Within DFT-r2SCAN, Al on Ga's site next to interstitial H in wurtzite GaN (P63mc) (charge +1) is found to have a q_Bader(N) averaged over 2 atoms 3.7 Å from the defect center of -1.60 e, a q_Bader(Ga) averaged over 4 atoms 4.0 Å from the defect center of 1.62 e, a q_Bader(Ga) for one atom 4.7 Å from the defect center of 1.61 e, a q_Bader(N) for one atom 5.2 Å from the defect center of -1.65 e and a q_Bader(Ga) for one atom 5.3 Å from the defect center of 1.61 e.
Within ωB97M-V//ωB97X-D3(BJ), the gas-phase dissociation CoCp(CO)(NH3) → CoCp(NH3) + CO (remark: not checked against measurements; a ground state's spin is unsure) is found to have a D_0 of 0.99 eV.
A surface Si atom (bonded to 3 Co and 2 Si, and to C of the adsorbate; level with the adsorbate-free surface's top heavy atom) beside intact adsorbed hexafluoroacetylacetone (enol) on CoSi2(111) without adsorbates, its outer trilayer consisting of one Co plane between two Si planes (coverage 0.91 per nm²) was studied in r2SCAN+rVV10, where its length of the shortest silicon–cobalt bond equals 2.24 Å, its maximum bond distance r_max(Si–Co) equals 2.40 Å, its Si-Si bond length (min) equals 2.51 Å, its maximum bond distance r_max(Si–Si) equals 2.56 Å and its d(Si–C_ads) equals 1.95 Å.
An O atom (neighbours In at 2.16 Å (which has 6 O), In at 2.17 Å (6 O), In at 2.25 Å (5 O), In at 2.45 Å (6 O)) in amorphous indium gallium zinc oxide with an atomic ratio of In:Ga:Zn = 4:1:1 (defect-free, quenched sample 3, 1 eV broadening, energy scale calibrated to ZnO's measured peak) was studied in LAK with a full core hole on r2SCAN geometries (remark: such values missed their lab check; a learned potential made the glass), where its oxygen K-edge photoabsorption onset (defined by σ reaching 0.25 Mb) equals 531.23 eV, its centre of gravity of the oxygen K-edge X-ray absorption spectrum over 528–548 eV equals 537.99 eV, its E_peak (O K-edge XAS, peak 1 of 3) equals 533.0 eV, its E_peak (O K-edge XAS, 2nd of 3 peaks) equals 538.4 eV and its E_peak (O K-edge absorption, peak 3 of 3) equals 544.8 eV.